{"formula": "Fe2PdPt3", "sg": "Fddd", "xc": "r2SCAN + spin-orbit coupling", "magneto-crystalline anisotropy energy density K_MCA [MJ/m³]": 4.39, "magnetic anisotropy energy (MAE) [meV per magnetic atom]": 1.2, "μ₀H_a [T]": 10, "magnetic hardness parameter κ": 2.21, "theoretical (BH)_max [kJ/m³]": 225, "spin part of the magnetisation [T]": 1.06}
{"formula": "Ti4Ta3", "sg": "P2_1/m", "xc": "r²SCAN", "number of 3d electrons per titanium atom in filled states": 2.9, "titanium 3d band centre (filled states only, Fermi level at zero) [eV]": -1.23, "number of 5d electrons per tantalum atom in filled states": 4.1, "tantalum 5d band centre (filled states only, Fermi level at zero) [eV]": -1.73}
{"formula": "Sc5Co4Ni", "sg": "P4/mmm", "xc": "r²SCAN", "wavelength at the reflectance minimum [nm]": 590, "reflectivity at the bottom of the spectral dip [%]": 41}
{"formula": "Zr2Pd2AgAuIn2", "sg": "P-4m2", "xc": "r²SCAN", "absorption cross section per particle volume (C_abs/V) for a small sphere immersed in water, 400 to 700 nm [μm²/μm³]": 15, "absorption cross section per particle volume (C_abs/V) for a small sphere immersed in water, 700 to 1350 nm [μm²/μm³]": 6.5}
{"formula": "LiCu3TiSe4", "sg": "P-43m", "xc": "r2SCAN + spin-orbit coupling", "SOC-induced split-off energy of the valence band [eV]": 0.039, "spin-splitting energy ΔE (VB) [meV]": 0.00, "spin-orbit-induced spin splitting in the conduction band [meV]": 0.00}
{"formula": "Ti6WAl3", "sg": "P2_1/m", "xc": "r²SCAN", "net magnetic moment μ [Bohr magnetons per atom]": 0.00}
{"formula": "Rb3Li2PdF9", "sg": "P-3m1", "xc": "r²SCAN", "volume [Å^3/atom]": 15.0}
{"formula": "ZrNiP", "sg": "P6_3/mmc", "xc": "r²SCAN", "remark": "metallic, and in good metals electrons carry most of the heat", "electronic contribution to the thermal conductivity at 300 K (Wiedemann–Franz law) [W/(m K)]": 23, "Pugh's ductility index (B/G)": 1.79, "speed of sound (longitudinal) [km/s]": 6.90, "S-wave velocity V_S [km/s]": 3.90, "v_m [km/s]": 4.34, "Debye characteristic temperature [K]": 527, "minimum phonon thermal conductivity [W/(m K)]": 1.4}
{"formula": "TiTaTe4", "sg": "C2/m", "xc": "r2SCAN+rVV10", "elastic stiffness C44 [GPa]": 28.3, "elastic stiffness C55 [GPa]": 19.2, "elastic stiffness C66 [GPa]": 23.9, "elastic stiffness C15 [GPa]": -3.6, "elastic stiffness C25 [GPa]": -6.8, "elastic stiffness C35 [GPa]": -15.4}
{"formula": "Mn2RhAuN", "sg": "P4/mmm", "xc": "r²SCAN", "net magnetic moment μ [Bohr magnetons per atom]": 0.00}
{"formula": "Mg4Ag4Zn3", "sg": "I4/mmm", "xc": "r²SCAN", "absorption cross section per particle volume (C_abs/V) for a small sphere immersed in water, 400 to 700 nm [μm²/μm³]": 13, "absorption cross section per particle volume (C_abs/V) for a small sphere immersed in water, 700 to 1350 nm [μm²/μm³]": 2.8}
{"formula": "C8H8O", "sg": "P21/c", "xc": "r2SCAN+rVV10", "effective hole mass along a direction tilted 10° from the normal to the b–c plane [m0]": 29}
{"formula": "ZrAuZn2", "sg": "Cmcm", "xc": "r²SCAN", "closest Zn–Zn contact distance [Å]": 2.68, "shortest Au–Zn distance [Å]": 2.71, "shortest Zr–Au distance [Å]": 2.85}
{"formula": "YSc2S3", "sg": "Immm", "xc": "r²SCAN", "worst-axis ρ_0λ [×10⁻¹⁶ Ω m²]": 12.5}
{"formula": "MgRh6Al5", "sg": "Immm", "xc": "r²SCAN", "elastic stiffness C11 [GPa]": 357, "elastic stiffness C12 [GPa]": 119, "elastic stiffness C13 [GPa]": 123, "elastic stiffness C22 [GPa]": 357, "elastic stiffness C23 [GPa]": 120, "elastic stiffness C33 [GPa]": 358}
{"formula": "Li3NdTm2Se6", "sg": "C2/m", "xc": "r²SCAN", "electron effective mass m* [m0]": 0.45}
{"formula": "RbNaPbO3", "sg": "C2/c", "xc": "r2SCAN shifted to the HSE06 gap", "theoretical absorption edge offset above E_g [eV]": 0.08, "direct absorption edge (α = 10 μm⁻¹) [eV]": 3.54, "direct-transition absorption coefficient α(589 nm) [per μm]": 0.00, "photovoltaic efficiency limit of a 0.5 μm film from direct optical transitions [%]": 7.9}
{"formula": "Ti3Mo3Sb2", "sg": "R32", "xc": "r²SCAN", "density of electronic states at ε_F [per eV per atom]": 0.48}
{"formula": "CsMo(SO4)2", "sg": "P-3", "xc": "r2SCAN+U", "N_v at 300 K [cm^-3]": 1.4e+21, "splitting between the top valence band and the next same-spin band [eV]": 0.30, "absolute energy difference between the majority- and minority-spin VBMs [eV]": 1.43}
{"formula": "LaAu3In4", "sg": "P4/mmm", "xc": "r²SCAN", "lightness (L*)": 82, "CIE a*": 1, "CIE 1976 b* coordinate": -2, "CIELAB chroma C*": 2}
{"formula": "Cs2KGdI6", "sg": "Fm-3m", "xc": "HSE", "theoretical band-gap energy [eV]": 4.11}
{"formula": "CrPd12Al3", "sg": "P4/mmm", "xc": "r²SCAN", "shortest Pd–Al distance [Å]": 2.71, "closest Pd–Pd contact distance [Å]": 2.72, "shortest Cr–Pd distance [Å]": 2.75}
{"formula": "Pd2CuIn", "sg": "I4/mmm", "xc": "r²SCAN", "palladium electric field gradient (V_zz) [×10²¹ V/m²]": 5.51, "Pd-site field-gradient asymmetry parameter": 0.00, "magnitude of the Pd quadrupole coupling constant [MHz]": 87.9, "position of the highest-frequency peak in the palladium NQR spectrum [MHz]": 26.4, "copper electric field gradient (V_zz) [×10²¹ V/m²]": -2.16, "Cu-site field-gradient asymmetry parameter": 0.00}
{"formula": "La2Pd2Sn", "sg": "Immm", "xc": "r²SCAN", "mean La Bader volume [Å3]": 22.8, "mean Pd Bader volume [Å3]": 23.6, "mean Sn Bader volume [Å3]": 29.6}